With LDA, we obtain for TaMoP₂Cl₂ (P-6m2) (under an applied pressure of 1 GPa) a density of states within about 0.2 eV of the Fermi level of 0.651 states/eV per atom.

Calculations on Ag₃Zn₃CdSn (Pmm2) with LDA (remark: doubtful) yield a density of states within about 0.2 eV of the Fermi level of 0.272 states/eV per atom.

With r²SCAN, we obtain for NbWS2Te2 (P3m1) (+3% uniaxial strain along [11-20]) a density of states within about 0.2 eV of the Fermi level of 0.608 states/eV per atom.

Calculations on Ti₃Co₂NiSi₃ (Amm2) (+1.5% uniaxial strain parallel to [100]) with GGA-PBEsol yield a density of states within about 0.2 eV of the Fermi level of 0.732 states/eV per atom, an energy relative to the unstrained cell of 1.701 meV/atom and a uniaxial stress, positive in tension of 3.164 GPa.

Calculations on TiVGeSi₃ (C2) (-3.6% uniaxial strain parallel to [100]) with SCAN yield a density of states within about 0.2 eV of the Fermi level of 0.360 states/eV per atom.

Calculations on AgNiCu₂Al₄ (Pmmm) with GGA-PBE yield a density of states within about 0.2 eV of the Fermi level of 0.224 states/eV per atom.

With GGA-PBE, we obtain for SnMoO₄ (Cmmm) ((001) biaxial strain, ε∥ = +1.5%, ε⊥ = 0) a density of states within about 0.2 eV of the Fermi level of 0.312 states/eV per atom, a spin polarisation near the Fermi level of 85.42 %, a largest spin moment on one atom of 1.680 μB and a mean in-plane stress, positive in tension of 5.292 GPa.

Calculations on WGeSi (I4mm) with LAK yield a density of states within about 0.2 eV of the Fermi level of 0.084 states/eV per atom.

With AM05, we obtain for shandite-type Pd₃Pb₂Se₂ a density of states within about 0.2 eV of the Fermi level of 0.431 states/eV per atom.

Calculations on SnZnO₂ (P-6m2) with GGA-PBE yield a density of states within about 0.2 eV of the Fermi level of 0.193 states/eV per atom and a mean Fermi velocity of 5.157 10⁵ m/s.

With GGA-PBE, we obtain for InAlPSb (P3m1) (-2.4% biaxial strain in the (10-10) plane, other dimensions held) a density of states within about 0.2 eV of the Fermi level of 0.084 states/eV per atom, an energy relative to the unstrained cell of 13.15 meV/atom and a mean in-plane stress, positive in tension of -3.303 GPa.

With PBE+D3, we obtain for Ga₃NAs₂ (Imm2) a density of states within about 0.2 eV of the Fermi level of 0.035 states/eV per atom.